DFT results

Formula; Space group; Case; Functional; Remark; Result
Ag2MnCl6; R-3; -; r2SCAN+U+rVV10; -; net moment 0.33 μB/atom
NaHgPO4(010) slab; Cmcm; terminated by a half layer of O, with Hg beneath, from the bulk band edges; DFT-HSE06; -; ionization energy 7.76 eV
Sr2GaSiP; P21/m; La on Sr's site, site 2e at 0.23 0.25 0.96, in the growth that favours it most; r2SCAN+rVV10 with HSE06 band edges; further charges may be stable; "formation energy with Fermi level at valence band top (charge +1) 0.28 eV; formation energy with Fermi level at valence band top (charge 0) 0.71 eV"
kosmochlor (NaCrSi2O6); -; (11-1)-oriented surface, NaO-terminated, with SiO beneath; r2SCAN+U; -; moment within spheres of topmost atoms (Cr) 2.39 μB
CuZnGaSe3; Cm; nitrogen atom occupying a selenium lattice site, 2a site at (0.16, 0, 0.42); r2SCAN with HSE06 band edges; -; "transition level above valence band (0/-1) 0.04 eV; transition level below conduction band (0/-1) 1.15 eV"
double perovskite Sr2CdWO6(001) slab; P2_1/c; terminated by a half layer of Sr, with O beneath; DFT-r2SCAN; -; "empty surface states below conduction bottom 0.43 eV; tensile surface stress averaged over directions 0.5 N/m"
delta-manganese(II) orthogermanate(111) slab; -; terminated by 2 O, with MnO beneath; r2SCAN+U; -; surface energy 1.00 J/m2
wurtzite aluminium arsenide; P6_3mc; titanium atom occupying an aluminum lattice site; r2SCAN with HSE06 band edges; -; emission width at 300 K (electron capture at charge +1) 0.22 eV